Calculated properties

Task: estimate the r2SCAN+rVV10 result for pyridine adsorbed on bare In0.5Ga0.5As(110) (coverage 0.69 × 10¹⁴ cm⁻², molecular state) (remark: this method missed its lab check; the alloy is an ordered stand-in).
Answer: adsorption energy (negative if bound) -1.32 eV